{"compound": "Au3AgBi2In2", "space_group": "Pmmm", "method": "hybrid DFT (HSE06)", "calculated electronic band gap [eV]": 0.00}
{"compound": "SnZnSe2", "space_group": "P63mc, No. 186", "method": "DFT (r2SCAN)", "calculated electronic band gap [eV]": 0.81}
{"compound": "HfTaV2C4", "space_group": "C2/m, No. 12", "system": "+4.5% uniaxial strain along [100]", "method": "DFT (PBEsol)", "calculated electronic band gap [eV]": 0.00}
{"compound": "Mg2Cd3ZnO6", "space_group": "P2/m, No. 10", "method": "HSE06@PBE", "calculated electronic band gap [eV]": 1.54}